r2SCAN+U predicts that CoTe2O5 (Pnma) has a magnitude of the Co spin magnetic moment with spin-orbit coupling of 2.60 μ_B.
r2SCAN gives HgCdF5 (C2/c) a magnitude of the Hg spin magnetic moment with spin-orbit coupling of 0.28 μ_B.
r2SCAN+U predicts that BaCuPuO5 (C2/c) has a magnitude of the Cu spin magnetic moment with spin-orbit coupling of 0.55 μ_B and a magnitude of the Pu spin magnetic moment with spin-orbit coupling of 1.95 μ_B.
r2SCAN gives Sr2CuPtO6 (R-3) a magnitude of the Cu spin magnetic moment with spin-orbit coupling of 0.84 μ_B, a magnitude of the Pt spin magnetic moment with spin-orbit coupling of 0.34 μ_B, a magnitude of the O spin magnetic moment with spin-orbit coupling of 0.20 μ_B and a net spin magnetic moment including spin–orbit interaction of 2.57 μB per formula unit.
r2SCAN+U predicts that rhombohedral Rb2Np3ZrO12 (R-3m) has a magnitude of the Np spin magnetic moment with spin-orbit coupling of 0.95 μ_B.
r2SCAN+U gives rhombohedral Rb3La3NpO8 (R-3m) a magnitude of the Np spin magnetic moment with spin-orbit coupling of 2.48 μ_B and a net spin magnetic moment including spin–orbit interaction of 2.86 μB per formula unit.
r2SCAN+rVV10 gives Fr2PaBr6 (Fm-3m) a magnitude of the Pa spin magnetic moment with spin-orbit coupling of 0.89 μ_B and a net spin magnetic moment including spin–orbit interaction of 0.94 μB per formula unit.
r2SCAN predicts that hexagonal MnAuZn (P-62m) has a magnitude of the Mn spin magnetic moment with spin-orbit coupling of 4.10 μ_B and a net spin magnetic moment including spin–orbit interaction of 4.09 μB per formula unit.